Calculated properties

A C atom (in a molecule with no bond to the surface; bonded to 2 O and C) of intact adsorbed CF3COOH on SiO2 (amorphous, Si-CH3 coverage 4.1 nm⁻²) (surface coverage 0.69 nm⁻²) was studied in r2SCAN ΔSCF on r2SCAN+rVV10 geometries (remark: not checked against measurements; one small patch, and a learned potential made the glass; less sure, as electrons probably drifted into a level that the hole pulls down), where its C 1s binding energy minus that of C bonded to 2 O and C in gaseous CF3COOH equals -1.62 eV and its final-state contribution to the C 1s core-level shift relative to C bonded to 2 O and C in gas-phase CF3COOH equals -1.03 eV. A C atom (bonded to 3 H and C; one of 2 alike) of intact adsorbed iPrOH on Ru(0001)-(2×2) with 0.25 ML of O in hcp sites (surface coverage 0.99 nm⁻²) was studied in RPBE ΔSCF on r2SCAN+rVV10 geometries (remark: not checked against measurements; the hole is probably overscreened in this small cell), where its core-level C 1s binding-energy shift (relative to C bonded to 3 H and C in gaseous iPrOH, after adding the adsorbate-free surface's work function) equals -0.26 eV.